First-principles data

Ca$_{3}$Ga$_{2}$As$_{4}$ (#15) by r2SCAN → Ga 4s PDOS per atom integrated over occupied states 1.0, DOS-weighted average of E − E$_{VBM}$ over occupied Ga 4s states -7.60 eV, Ga 4p PDOS per atom integrated over occupied states 2.0, As 4s PDOS per atom integrated over occupied states 1.6, DOS-weighted average of E − E$_{VBM}$ over occupied As 4s states -10.69 eV, As 4p PDOS per atom integrated over occupied states 4.3
KPuTiO$_{6}$ (#163) by r2SCAN → conduction-band effective mass 39.00 m_0
Sc$_{3}$MnRh$_{4}$ (#166) by r2SCAN → logarithmic derivative of the magnetic moment with respect to volume 0.44, bulk modulus under hydrostatic loading 154 GPa
C$_{15}$H$_{14}$N$_{4}$O (#2) by r2SCAN → r2SCAN band gap without spin-orbit coupling 3.61 eV